Simulation summary

HSE06 hybrid DFT predicts that TiNi2Al5 (I4/mmm) has an electronic DOS in a window of about ±0.4 eV centered on the Fermi energy of 0.239 states/eV per atom.

HSE06 hybrid DFT predicts that a substitutional calcium impurity at the lanthanum site in MgLaIr2Ge2 (P-3m1) (sublattice concentration 1/6) has a substitution energy of 1.11 eV.

LDA+U gives a sheet of PuBr3 (Cmcm) (2 layers) an EA of 4.91 eV.

HSE06 hybrid DFT predicts that RbMg3CdP3 (Pmm2) has a theoretical Eg of 1.89 eV.

r²SCAN+SOC gives a substitutional gold impurity at the palladium site in MgRh2PdB (P2/m) (sublattice concentration 1/6) (remark: doubtful: it includes the strain energy of another functional's geometry) a substitution energy of 0.31 eV.

r2SCAN meta-GGA predicts that Ti2W(110) (I4/mmm) (6.8 Å thick layer) has a surface energy σ of 2.31 J/m2.

HSE06 hybrid DFT predicts that Cu6MnO8 (I4/mmm) (remark: doubtful) has a largest local magnetic moment (spin contribution) of 3.923 Bohr magnetons.

r²SCAN+D3(BJ) predicts that IrIn2O6(001) (P4_2/mnm) (19.7 Å thick layer) has a workfunction of 4.74 eV.

HSE06 hybrid DFT gives the (100) surface of Ga2STe2 (Imm2) (12.3 Å film) a surface energy σ of 0.30 J/m2.

PET-OMat-S (machine-learned potential) predicts that a substitutional niobium impurity at the zirconium site (4-fold site) in Zr3Ge2 (P4/mbm) (sublattice concentration 1/18) has a substitution energy of 0.36 eV.

r2SCAN meta-GGA predicts that a neutral native indium interstitial in La10In3Sb3 (P-62m) (supercell size: 32 atoms) has an electronic DOS in a window of about ±0.4 eV centered on the Fermi energy of 0.940 states/eV per atom.

PBEsol+SOC gives FeRhNi2 (I4/mmm) an electronic DOS in a window of about ±0.2 eV centered on the Fermi energy of 0.949 states/eV per atom, a largest local magnetic moment (spin contribution) of 2.842 Bohr magnetons and a highest atom-resolved orbital moment mL in absolute value of 0.064 Bohr magnetons.

r2SCAN meta-GGA gives a substitutional cesium impurity at the barium site in Ba2Zn6Sn3 (P31m) (sublattice concentration 1/6) an electronic DOS in a window of about ±0.4 eV centered on the Fermi energy of 0.241 states/eV per atom.

DFT (PBEsol) predicts that the (100) surface of CoNiSi2 (P21) (4.4 Å film) has a workfunction of 4.81 eV.

r2SCAN meta-GGA predicts that CdHgS2(100) (Pna2_1) (3.6 Å thick layer) has an E_vac − E_VBM of 5.74 eV.

r2SCAN meta-GGA gives Ta2Ni3Al(10-10) (P6_3/mmc) (8.4 Å thick layer) a workfunction of 4.35 eV.